First-principles data

A Be-on-Ir substitution (BeIr) in D019 MoIr<sub>3</sub> (site fraction 1/18) was studied in DFT (r2SCAN), where its DOS near E<sub>F</sub> (about ±0.4 eV) equals 0.605 states/eV per atom.

The (100) surface of PtAuCuIn (I-4m2) (9.9 Å film) was studied in r²SCAN+SOC, where its calculated electronic band gap equals 0.0 eV.

WFePt<sub>2</sub> (#123) was studied in DFT (PBEsol), where its formation energy per atom equals -0.2 eV/atom.

Within hybrid DFT (HSE06), a film with its surfaces parallel to the (001) planes of AuBi (ca. 12 Å thick, outermost gold exchanged for palladium) is found to have a calculated electronic band gap of 0.0 eV.

BaMo<sub>6</sub>Te<sub>6</sub> (#174) was studied in HISS, where its calculated occupied-unoccupied gap equals 0.120 eV.

Within r²SCAN+SOC, a neutral vacant Si site (VSi) in Ta<sub>2</sub>TiC<sub>2</sub>Si (#107) (30-atom supercell, elemental reference states) is found to have a defect formation enthalpy ΔH<sub>f</sub> of 1.4 eV.

Within hybrid DFT (HSE06), ZnInPS(11-20) (#160) (d<sub>slab</sub> = 8.0 Å) is found to have a calculated minimum direct band gap of 2.578 eV.

Within SCAN+rVV10, In4NP2As (Pmm2) is found to have a DOS near E<sub>F</sub> (about ±0.4 eV) of 0.033 states/eV per atom.